crystal  space group  method  effective electron mass in the a direction [m₀]  electron effective mass along c [m₀]
MgAu2(SO4)4  Fdd2  r2SCAN  5.5  16